Computed values

ZnO, C incorporated on the O sublattice (C_{O}) / r2SCAN with HSE06 band edges (remark: a further charge may be stable) / most positive thermodynamically stable charge state: 4 e / minimum stable charge state: -1 e
the aqueous cleavage of the Si-O bond of Si(CH3)3-OSi(OH)3 (a cluster model of a silylated oxide or low-k film) by water, 3 further explicit waters, in pure water, direct path with no adduct / ωB97M-V/SMD//B3LYP-D4 (remark: this method missed its lab check) / Gibbs free energy of the reactant complex relative to the separated reactants at 25 °C: 8.6 kJ mol⁻¹ / transition-state free energy relative to infinitely separated reactants at 25 °C (new Si–O bond forms as old Si–O bond breaks, with 3 H transfers): 144.5 kJ mol⁻¹ / ΔGPC relative to isolated reactants (T = 25 °C): 24.8 kJ mol⁻¹
isolated slab with 6 metal-atom layers built from bulk P42/nmc HfO2 in the (101) orientation, indexed on a 3.6 × 3.6 × 5.2 Å cell, 1×2 cell, bare, doped with 2 Y for Hf and 1 O vacancy per 89 Å² cell, dopants in the second cation layer / r2SCAN+rVV10 (remark: not checked against measurements; the doped film is only metastable) / mean CN_eff(Y): 7.7 / mean yttrium bond length ⟨d⟩: 2.334 angstrom / average Bader charge on the yttrium atoms: 2.26 e / d_min(Y–Y): 7.12 angstrom / distance from the O vacancy to the nearest Y atom: 4.18 angstrom / average bond vector change in regions remote from the dopants: 0.03 angstrom
β-Si3N4(0001) termination carrying 6.0 NH2 + 6.0 NH per nm², surface N atom (bonded to 2 H and Si, and to Hf of the adsorbate; donating an H bond to N; level with the adsorbate-free surface's top heavy atom) beside the adsorbed product of the step Hf-N-H* + SiH2I2 → Hf-N-SiH2I* + HI (earlier: HfCl4 binds at N-H and loses Cl as HCl, then NH3 replaces the grafted group's Cl with NH2, releasing HCl (three times)), coverage 0.67 per nm² / PBEsol ΔSCF on r2SCAN+rVV10 geometries (remark: its lab check passed, but had no case like this; the product may have lower forms) / N 1s BE (vs. E_vac of the adsorbate-free surface, one-point calibration to experiment): 401.76 eV / XPS chemical shift of N 1s from the substrate component: 1.21 eV
bare Co(0001), ordered monolayer of the thiol C8H18S (R-SH → RS* + ½ H2, R = octyl), 5.44 molecules per nm², 2 per cell / r2SCAN+rVV10 on rev-vdW-DF2 geometries (remark: this kind of calculation missed its lab check; such changes were mostly too negative) / change in work function after coating (Δφ): -1.75 eV
antiferrodistortive TiSrO3, oxygen–strontium divacancy (V_{O}–V_{Sr}), charge 0, on the O site with 2 Ti at 1.96 Å and 4 Sr at 2.67 to 2.85 Å, atom: O with 2 Ti at 1.91 to 1.96 Å and 3 Sr at 2.74 to 2.81 Å, 2.8 Å from the defect / HSE06 ΔSCF on r2SCAN geometries (remark: such values missed their lab check) / O 1s core-level shift relative to the same site in the perfect crystal: 0.16 eV / ΔEB(O 1s) relative to the perfect-crystal O site average: 0.16 eV
gaseous Te(SiH3), name: (silyl)tellurium / ωB97M-V without VV10//ωB97X-D3(BJ) / dipole moment: 0.58 D
H interstitial in amorphous In-Ga-Zn-O (In:Ga:Zn = 5:1:6), 162-atom sample no. 7 / r2SCAN meta-GGA (remark: a learned potential made the glass; not checked against measurements) / E_mean over all O sites − E_min (lowest found), charge state +1: 0.84 eV / root-mean-square deviation of the site energy from its mean over all O sites, q = +1: 0.36 eV
elementary step CCHCHCCHC* + * → CCHCHC* + CHC* on Si-terminated TiSi2(111) in the C54 phase / harmonic transition-state theory on RPBE//rev-vdW-DF2 (remark: the surface itself rearranges) / log₁₀ of the forward rate constant kf (s⁻¹) at 200 °C: -5.7 / log₁₀ of the forward rate constant kf (s⁻¹) at 300 °C: -2.3 / log₁₀ of the forward rate constant kf (s⁻¹) at 400 °C: 0.1 / log10 of the reverse rate coefficient in s⁻¹ per surface site at 300 °C, for unit coverages of the reacting species: 3.2
Mo(110)-(2×1) with 0.5 ML of O in threefold hollow sites, O atom (bonded to C, and to Mo of the surface) of intact adsorbed CoCp(CO)2, coverage 0.89 per nm² / r2SCAN+rVV10 / r(O-C): 1.24 angstrom / O(adsorbate)-Mo(surface) bond distance: 2.20 angstrom / z coordinate relative to the highest non-hydrogen atom of the slab without adsorbate: 1.0 angstrom
gaseous HfF(NMe2)3⁻, doublet, anion of: tris(dimethylamido)fluorohafnium / ωB97X-D3(BJ) (remark: the ion is at best metastable) / Hirshfeld atomic charge of Hf: 0.42 e / Hirshfeld atomic charge of F: -0.35 e / least positive Hirshfeld partial charge on a dimethylamido (NMe2) ligand: -0.40 e / maximum Hirshfeld group charge q(NMe2) of an individual dimethylamido ligand: -0.34 e / Hirshfeld spin population ρ_spin(Hf): 0.81 / Hirshfeld spin population ρ_spin(F): 0.03
GaP, O incorporated on the P sublattice (O_{P}), in its lowest form at each charge / r2SCAN meta-GGA (remark: not checked against measurements) / trap level Et − Ev (0/-): 1.19 eV / pressure coefficient of the (0/-1) charge transition level with respect to the valence band edge: -20 meV/GPa / pressure coefficient of EC − ε(0/-1): 1 meV/GPa
the gas-phase silylation MoOCl3 + Si2H6 → MoO(SiH3)Cl2 + SiH3Cl / transition-state theory with Eckart tunneling on CCSD(T)//ωB97X-D3(BJ) (remark: not checked against measurements; its basis overbinds saddles with such heavy atoms, so the barrier is probably too low) / log10 k at 100 °C (high-pressure limit, k in cm³ molecule⁻¹ s⁻¹): -28.5 / log10 k at 200 °C (high-pressure limit, k in cm³ molecule⁻¹ s⁻¹): -25.7 / log10 k at 300 °C (high-pressure limit, k in cm³ molecule⁻¹ s⁻¹): -23.9 / log10 k at 400 °C (high-pressure limit, k in cm³ molecule⁻¹ s⁻¹): -22.5
electron ionization of gaseous Rh(CO)(PH3) with neutral loss of Rh(CO) to leave PH3⁺ and 2 free electrons / CCSD(T)//ωB97X-D3(BJ) (remark: not checked against measurements) / reaction threshold energy from thermochemistry at 0 K: 11.27 eV
SiN adsorbed on Si-terminated PtSi(011) (axes b < a < c) / rev-vdW-DF2 / net QTAIM charge on the adsorbate: -0.51 e / adsorption-induced work function change at a coverage of one adsorbate per 1.58 nm²: 0.08 eV / highest-frequency harmonic mode of the adsorbate: 887 1/cm
Sb-substituted 3C-SiC (F-43m) at a doping level of 1.8×10²¹ atoms/cm³ (3.7% of C lattice positions), periodic array of neutral dopants, at the undoped r2SCAN lattice, no spin-orbit coupling / HSE06 on r2SCAN geometries (remark: not checked against measurements; the valence band edge is ill-defined) / calculated VBM-referenced mean energy of the in-gap impurity band (IB): 0.49 eV / calculated energy of the in-gap impurity band bottom with respect to the valence band edge: 0.05 eV / calculated upper edge of the dopant-induced band in the gap with respect to the valence-band maximum: 0.77 eV / electron filling of the in-gap dopant band: 100 % / Sb contribution to the impurity band in the band gap: 34 % / contribution from the neighbours of Sb to the impurity band in the band gap: 14 %
oxygen interstitial in low-density a-InGaZnO4 with a density of 5.24 g cm⁻³, at a site where it rests at charge 0 as a peroxide ion, with O bonded to In at 2.14 Å, In at 2.15 Å, and O bonded to Zn at 2.04 Å, In at 2.28 Å, Fermi level at the conduction band minimum, against ½O2 / HISS (remark: a learned potential made the glass; not checked against measurements, and a related check on crystals missed; a single hole may be bound too weakly; one site in one model) / defect formation energy E^f[X^q] for q = -1: -0.10 eV
an extra Rb atom in fluorosilicate glass (SiOF) with 7% F, charge +1, mean over cells / r2SCAN meta-GGA (remark: the glass is a bond-switching model) / q_Bader(Rb) at the starting point of migration: 0.94 e / M_tot (initial state of migration): 0 μB / distance between Rb and the closest neighboring atom in the initial configuration for migration: 2.90 angstrom / strain energy of the amorphous host at the initial state of the hop: 0.21 eV
CoLaSi3 in I4mm, r2SCAN structure / HSE06 hybrid DFT / product of bulk resistivity and electron mean free path for current along a, with constant mean free path: 16.4 ×10⁻¹⁶ Ω m² / c-axis ρ₀λ figure of merit in the constant-mean-free-path approximation: 20.2 ×10⁻¹⁶ Ω m² / ρ·λ (constant-MFP model, with ρ taken as 3/Tr σ): 17.5 ×10⁻¹⁶ Ω m²
AlN(10-10) with each topmost Al capped by one OH and each topmost N by one H, etch step *Al + *OH + HBr(g) → *Al-Br + H2O(g) (HBr turning OH into H2O), 0.93 nm² cell / RPBE//r2SCAN+rVV10 (remark: not checked against measurements; a barrierless path may exist; a higher saddle may lie on the way; the saddle covers only a later part of the step; the surface is metastable, as it has a lower form) / energy barrier measured from the path's initial state: 0.85 eV / barrier height relative to the separated reactants: 0.63 eV
bare monoclinic HfO2(001), ordered monolayer of the thiol C10H5F17S (R-SH → RS* + H*, R = 1H,1H,2H,2H-perfluorodecyl, H* on a surface anion), 1.9 molecules per nm², 1 per cell / rev-vdW-DF2 (remark: this kind of calculation missed its lab check; such changes were mostly too negative) / work function shift ΔΦ on coating (vacuum-level step, excluding band bending): -0.30 eV
(101) surface of α-cristobalite SiO2 with a single-silanol density of 4.9 nm⁻², surface O atom (bonded to H and Si, and to Hf of the adsorbate; 0.1 Å above the adsorbate-free surface's top heavy atom) beside the adsorbed product of the step O-Hf(NEtMe)2(OH)* + H2O → O-Hf(NEtMe)(OH)2* + HNEtMe (earlier: Hf(NEtMe)4 binds at O-H and loses NEtMe as HNEtMe, then H2O replaces the grafted group's NEtMe with OH, releasing HNEtMe), coverage 0.61 per nm² / r2SCAN+rVV10 (remark: the product may have lower forms) / r(O-H): 0.97 angstrom / r(O-Si): 1.66 angstrom / length of the O-Hf bond to the adsorbed species: 2.41 angstrom
fragmentation of surface-bound (CH3)3CN into surface-bound CH3C(CH3)N and CH3 on the silicon-terminated (10-11) face of MoSi2 in its hexagonal form / optB88-vdW//rev-vdW-DF2 (remark: the same calculation in rev-vdW-DF2 missed its lab check) / activation energy (Ea) relative to the adsorbed reactant state: 2.04 eV
the gas-phase dissociative electron attachment e⁻ + SiCpMe → SiCp⁻ (rearranged) + CH3 / CCSD(T)//ωB97X-D3(BJ) (remark: not checked against measurements; a ground state's spin is unsure) / reaction threshold energy from thermochemistry at 0 K: 2.19 eV
gaseous W(CO)4, name: tetracarbonyltungsten / binary-encounter-Bethe (BEB) theory on Hartree-Fock orbitals with an ωB97M-V threshold (remark: not checked against measurements; Hartree-Fock's electronic state may differ from DFT's) / peak electron-impact TICS: 16.3 Å² / electron impact energy at maximum σ_ion: 84 eV
O-vacancy defect in an a-Ga-Zn-O film composition of Ga:Zn = 1:1 (atomic), 162-atom sample no. 3 / DD-PBE0 (remark: a learned potential made the glass; not checked against measurements) / EC − ε(+2/0) with each charge state at its lowest-energy site: 0.69 eV
a-In–Ga–Zn–O with cation ratio In:Ga:Zn = 4:1:1, In atom (bonded to 6 O at 2.11 to 2.47 Å), defect-free, quenched sample 1 / HSE06 on r2SCAN geometries (remark: such values missed their lab check, which had only other elements; a learned potential made the glass) / C_Q (e²qQ/h) of ¹¹⁵In: -194 MHz
hydroxyl-terminated α-Al2O3(0001) at a bridging OH coverage of 15.3 nm⁻², Zr atom (bonded to 4 F, and to 3 O of the surface) of intact adsorbed ZrF4, coverage 0.73 per nm² / PBEsol ΔSCF on r2SCAN+rVV10 geometries (remark: not checked against measurements; less sure for a transition metal in a compound) / Zr 3d5/2 chemical shift referenced to the zirconium atom bonded to 4 F in the free ZrF4 molecule: -4.20 eV
SiMe3(OMe) adsorbed on amorphous Si2N2O with 1.7 NH2, 3.4 OH and 3.4 NH per nm², coverage 0.85 per nm², intact / r2SCAN+rVV10 (remark: not checked against measurements; one small patch, and a learned potential made the glass; the surface is metastable, as it has a lower form) / adsorption energy, defined as E(adsorbate/surface) − E(surface) − E(free adsorbate): -0.79 eV
H/Si(100)-(2×1) at 1 ML coverage (one H on each dimerized Si), band of the bend of CH bonded to two C and Hf (the 5th highest in wavenumber of 6 such; 2 modes per cell) at the reacting site after the step Si-H* + HfCp(NMe2)3 → Si-Hf(C5H5)(NMe2)2* + HNMe2, 1.2 nm² cell / DFT (PBEsol) (remark: not checked against measurements; the product may have lower forms; rough, from few k-points) / IR intensity per cell summed over both in-plane directions: 7.1 km/mol
Σ35 (513)[11-2] symmetric tilt grain boundary in bcc Ta / r2SCAN meta-GGA (remark: may depend on the cell's size) / largest interstitial void radius, measured to the nearest nucleus: 2.15 angstrom
reaction CO* → C* + O* on Al/Ni-terminated NiAl(110) precovered with 8.5 CO per nm², 0.94 nm² cell / harmonic transition-state theory on optB88-vdW//rev-vdW-DF2 (remark: the same calculation in rev-vdW-DF2 missed its lab check on clean surfaces' barriers; the barrier may be too high, as the path starts above the reactants' lowest state; the saddle has no imaginary mode on a rigid slab; the surface itself rearranges; the saddle is mainly another motion than the bond's breaking) / log₁₀ of the forward rate constant kf (s⁻¹) at 200 °C: -6.2 / log₁₀ of the forward rate constant kf (s⁻¹) at 300 °C: -3.1 / log₁₀ of the forward rate constant kf (s⁻¹) at 400 °C: -0.9 / log10 of the unblocked reaction probability per gas-surface encounter at 300 °C (no blocking by the layer): -16.1